First-principles data

We ran PBEsol on HfTi2SiO8 (Pm) (-1.5% uniaxial strain along [010]) and found that its calculated VBM–CBM gap is 1.72 eV.